First-principles data

## indium gallium zinc oxide (InGaZnO<sub>4</sub>) (P2/m, No. 10), Hf<sub>In</sub>–Mg<sub>Zn</sub>, Ga and Zn ordered in rows, charge +1, on the In site with 6 O at 2.17 to 2.23 Å, atom: Hf with 7 O at 2.07 to 2.33 Å, part of the defect
PBEsol ΔSCF on r2SCAN geometries results
remark: such values missed their lab check, which had only other elements; the frozen core may make Hf's shifts 10 to 20% too large
Hf 4f core-level shift with respect to Hf_Ga in the +1 charge state: 0.36 eV

## α-cristobalite SiO2(101) with 4.9 single silanols per nm², then modified (added HCl: 3.7 per nm²), recoil ejection of HCl from the surface, kick along the outward normal to the group HCl as a whole, which has no covalent bonds to the surface and whose Cl is outermost, 1.63 nm² cell at 0 K, one trajectory after a recoil of 0.7592 eV
r2SCAN molecular dynamics results
HCl height at 26.8 fs relative to its initial position: 0.520 Å
HCl height at 55.3 fs relative to its initial position: 1.02 Å
HCl height at 86.8 fs relative to its initial position: 1.51 Å
HCl height at 124.3 fs relative to its initial position: 2 Å
HCl height at 169.3 fs relative to its initial position: 2.51 Å
HCl height at 221.8 fs relative to its initial position: 3 Å